Calculated properties

| compound | space group | case | measured | functional | remark | result |
|---|---|---|---|---|---|---|
| RbK3Na2As2 | P3m1 | -3% uniaxial strain along [11-20] | - | DFT (PBEsol) | - | lowest zone-center optical phonon frequency (negative if imaginary) 49.44 cm^-1 |
| GaBiO3 | Cm | at a pressure of 12 GPa | - | DFT (r2SCAN) | doubtful: the cell may not be fully relaxed | lowest zone-center optical phonon frequency (negative if imaginary) 25.18 cm^-1; ε∞ (isotropic average) 5.526 |
| VTiGe4 | C2/m | - | - | BEEF-vdW | - | density of states within about 0.2 eV of the Fermi energy 0.609 states/eV per atom |
| RuV2Ti | F-43m | at a pressure of 3 GPa | - | DFT (PBEsol) | - | lowest zone-center optical phonon frequency (negative if imaginary) 227.4 cm^-1 |
| ZnCuAgSiSe4 | I-4 | - | - | hybrid DFT (HSE06) | - | ΔHf -0.51 eV/atom |
| WBaSe4 | I4_1/amd | +1% isotropic strain within the (001) plane | - | DFT (r2SCAN) | - | a 10.43 Å; cell parameter along the c axis 8.204 Å; volumetric mass density 4.746 g/cc; average nearest-neighbor distance 2.481 Å; minimum first-shell coordination distance d_min of Ba 3.318 Å; longest Ba bond length in the first coordination shell 3.412 Å |
| Cu4PtAg | F-43m | - | - | PET-OMAD-S (machine-learned potential) | - | ΔHf 0.00 eV/atom |
| OsSi2 (osmium disilicide) | Fm-3m | - | OsSi2 (Cmce): formation enthalpy = -114.7 kJ/mol | AM05 | - | ΔHf -0.17 eV/atom |